DFT results

ZnCd2Mg2S5 [No. 160]; r2SCANh; calculated Eg (direct) 2.399 eV